Calculated properties

At the HSE06 level, Ni_i in 4H-silicon carbide (energetically preferred configuration in each charge state) (remark: not checked against measurements) shows a change in formation energy at a hydrostatic volume change of -1.5% (charge +2, Fermi level at the valence band top) of 166 meV, a change in formation energy at a hydrostatic volume change of +1.5% (charge +2, Fermi level at the valence band top) of -159 meV, a change in formation energy at -2% biaxial strain in the (001) plane (charge +2, Fermi level at the valence band top) of 652 meV, a change in formation energy at +2% biaxial strain in the (001) plane (charge +2, Fermi level at the valence band top) of -258 meV, a change in formation energy at -1% strain under uniaxial stress along [100] in the most favourable orientation (charge +2, Fermi level at the valence band top) of 228 meV and a change in formation energy at +1% strain under uniaxial stress along [100] in the most favourable orientation (charge +2, Fermi level at the valence band top) of -19 meV.
At the ωB97M-V//ωB97X-D3(BJ) level, the electron-induced loss of a singly charged iodine cation from gas-phase GeBr2I2 leaving neutral GeBr2I and 2 free electrons (remark: not checked against measurements) shows a thermochemical threshold energy at 0 K of 12.59 eV.
At the HSE06 on r2SCAN geometries level, an O atom (bonded to 1 In and 2 Zn; 2.84 Å from the defect) at an O vacancy holding one H (charge +1; as H on metal; the missing O was bonded to 1 Ga and 2 Zn; nearest metals Ga at 1.8 Å, Zn at 2.1 Å, Zn at 2.8 Å, In at 3.1 Å and Ga at 3.7 Å) in low-density a-InGaZnO4 (ρ = 4.75 g/cm³) (remark: such values missed their lab check; a learned potential made the glass) shows a quadrupole coupling C_Q of ¹⁷O of 5.40 MHz.
At the optB88-vdW//rev-vdW-DF2 level, the reaction CHOH* → HCO* + H* on Al/Ir-terminated IrAl(110) (remark: the same calculation in rev-vdW-DF2 missed its lab check) shows an activation barrier from the adsorbed reactant of 0.38 eV.
At the binary-encounter-Bethe (BEB) theory on Hartree-Fock orbitals with an ωB97M-V threshold level, gaseous FeH(CO)2 (name: dicarbonylhydridoiron) (remark: not checked against measurements; Hartree-Fock's electronic state may differ from DFT's; a ground state's spin is unsure) shows an electron-impact ionization rate coefficient (Maxwellian electrons, kT = 2 eV) of 2.9e-16 m³/s, an electron-impact ionization rate coefficient (Maxwellian electrons, kT = 3 eV) of 1.8e-15 m³/s, an electron-impact ionization rate coefficient (Maxwellian electrons, kT = 5 eV) of 1e-14 m³/s and an electron-impact ionization rate coefficient (Maxwellian electrons, kT = 10 eV) of 5.1e-14 m³/s.
According to DD-r2SCAN, C_i in β-silicon nitride (space group P6_3/m, No. 176) (total magnetization (μB): 0 for q = +2, 1 for q = +1) has a mass-weighted displacement ΔQ between the charge states (+2/+1) of 4.11 amu^½ Å and a largest displacement of an atom between the charge states (+2/+1) of 0.54 Å.
According to rev-vdW-DF2 with HSE06 band edges, Cu_Ge in zinc-blende Ge0.5Si0.5 (space group F-43m, No. 216) (Δμ_i = 0 for all elements, relative to the elemental phases) (remark: not checked against measurements) has a formation energy with Fermi level in mid gap of 1.52 eV and a most stable charge with Fermi level in mid gap of -1 e.
According to HSE06 ΔSCF, a Si atom (bonded to 4 O at 1.61 to 1.63 Å; 1.1 Å into the amorphous SiO2 from the interface) in a stack of SiO2 on Si(001) under 1.5% biaxial tension (remark: atoms' shifts narrowly missed their lab check; one small model of the interface; the frozen core made Si's shifts 12% too large in test molecules; includes this model's interface dipole) has a core-level Si 2p binding-energy shift (relative to the mean line inside the Si) of 3.76 eV.